## Hg2Zn8S2Te3Se5 in C2
DFT (LDA) results
E_form: -0.52 eV atom⁻¹

## AlCl3 in R-3
rev-vdW-DF2 results
E_form: -1.71 eV atom⁻¹
measured: AlCl3 (C2/m): formation enthalpy -704.2 kJ/mol, or -1.825 eV/atom (298.15 K)

## Hf2TiS2Se4 in C2/m, two-dimensional structure, layer number N = 1
rVV10 results
E_form: -1.24 eV atom⁻¹

## Ti2CuAl4 in R3m
DFT-HSE06 results
remark: doubtful: it includes the strain energy of another functional's geometry
E_form: -0.09 eV atom⁻¹